First-principles data

Task: estimate the HSE06 on r2SCAN geometries result for an In atom (bonded to 6 O at 2.06 to 2.32 Å) in InGaZnO₄ in a low-density amorphous state at 5.24 g/cm³ (melt-quench model no. 3, without defects) (remark: such values missed their lab check, which had only other elements; a learned potential made the glass).
Answer: QCC C_Q for In-115 -119 MHz